Computed values

1. tetragonal Sr4As2O in No. 139, As-site vacancy (VAs): DFT-HSE06 (remark: further charges may be stable) (+3/+2) CTL above the VBM 0.09 eV, (+3/+2) CTL below the CBM 1.74 eV, (+2/+1) CTL above the VBM 0.91 eV, (+2/+1) CTL below the CBM 0.92 eV, (+1/0) CTL above the VBM 1.83 eV, (+1/0) CTL below the CBM 0.00 eV
2. monoclinic Ca3Al2N4 in No. 15, interstitial N (N_i): r²SCAN with HSE06 band edges (0/-1) CTL above the VBM 1.76 eV, (0/-1) CTL below the CBM 1.99 eV
3. alpha-quartz SiO2, complex formed by a H interstitial and a H interstitial (H_i–H_i): DFT-HSE06 (remark: H_i–H_i(+2) is lower with its parts further apart) (+2/0) CTL above the VBM 2.70 eV, (+2/0) CTL below the CBM 5.08 eV
4. stibnite (Sb2S3), Sn replacing Sb (SnSb), site 4c at 0.35 0.25 0.96: DFT-HSE06 (+1/-1) CTL above the VBM 0.69 eV, (+1/-1) CTL below the CBM 1.15 eV